Simulation summary

InMoO4 [Cmmm] | r²SCAN+U | K0 209 GPa
orthorhombic La2SnO5 [Pnma] | HSE06 (on a learned potential's structures, which DFT didn't relax again where its forces were small, with any size correction from that potential's own relaxations, and in HSE06's lattice) | Em (Cu_i, lowest-barrier path, HSE06) 0.733 eV
monoclinic LiLuW2O8 [P2/c] | r2SCAN | density 7.89 g cm⁻³ | energy above the convex hull of competing phases -25 meV per atom | atomization energy per atom 6.45 eV per atom
AgMgGaTe3 [I-42d] | r2SCAN | heat of formation -0.56 eV per atom
hexagonal ZrIrIn [P-62m] | r²SCAN+rVV10 (remark: the magnetic order is undecided) | maximum on-site magnetic moment 0.22 Bohr magnetons | μ0M 0.02 T | Fermi-level spin polarization magnitude 27 % | lowest energy among non-FM spin configurations, referenced to FM 1 meV per magnetic atom
In7AlAs8 [F-43m] | a search for surface states (r²SCAN+rVV10) | theoretical band gap narrowing due to unoccupied surface states 0.00 eV | theoretical energy by which filled surface states extend into the bandgap 0.00 eV | theoretical energy range of the band gap covered by surface states 0.00 eV
monoclinic PbLaSe3(1 0 1) surface [P2_1/c] | r²SCAN+rVV10 (remark: perhaps lowered by a distortion) | surface energy γ 0.29 J/m²
cubic Ca2CuAl [Fm-3m] | r²SCAN+rVV10 | total magnetic moment per atom 0.00 μB/atom
triclinic KNF5(1 1 1) surface [P-1] | r2SCAN (remark: perhaps lowered by a distortion) | surface energy γ 0.33 J/m²
tetragonal YNiB4 [I4/mmm] | r2SCAN | density 5.28 g cm⁻³ | energy above the convex hull of competing phases -32 meV per atom | atomization energy per atom 6.22 eV per atom | Fermi-level density of states 0.28 per eV per atom
hexagonal Nb2FeCo3 [P6_3/mmc] | r2SCAN | K0 185 GPa
monoclinic Bi7NiSb24S48 [Cm] | r²SCAN+rVV10 (remark: the magnetic order is undecided) | total magnetic moment per atom 0.00 μB/atom
tetragonal Ac2SnTe(0 0 1) surface [I4_1/amd] | r²SCAN+rVV10 | surface energy γ 0.64 J/m²
orthorhombic NaGaCl4 [P2_12_12_1] | r²SCAN+rVV10 | density 2.61 g cm⁻³ | energy above the convex hull of competing phases -64 meV per atom | atomization energy per atom 3.26 eV per atom
cubic In4GeSe4 [Pa-3] | HSE06 | theoretical E_gap 1.52 eV
orthorhombic Y3Zn11 [Immm] | r2SCAN | density 6.70 g cm⁻³ | energy above the convex hull of competing phases -1 meV per atom | atomization energy per atom 2.42 eV per atom | Fermi-level density of states 0.41 per eV per atom
hexagonal LaPtIn(20-21) surface [P-62m] | r2SCAN | surface energy γ 1.03 J/m²
triclinic W11Al4(0 1 1) surface [P-1] | r2SCAN | surface energy γ 2.81 J/m²
cubic MnPdAs [F-43m] | r2SCAN | density 7.39 g cm⁻³ | energy above the convex hull of competing phases 52 meV per atom | atomization energy per atom 3.80 eV per atom | Fermi-level density of states 0.33 per eV per atom
RhRuS4 [P21/c] | r2SCAN | total magnetic moment per atom 0.00 μB/atom
orthorhombic BiMoO4(1 2 1) surface [Pnna] | r2SCAN | surface energy γ 0.66 J/m²
monoclinic Th2Ir2Si [C2/c] | r2SCAN | K0 142 GPa
trigonal Li2SrSe2 [P-3m1] | r²SCAN's harmonic phonons | band-gap ZPR (fixed lattice, r2SCAN phonons) -170 meV | band gap renormalization at 300 K (fixed lattice, r2SCAN phonons) -267 meV
tetragonal TaZn2Al(1 1 1) surface [P4/mmm] | RPBE | RPBE adsorption energy of O -1.52 eV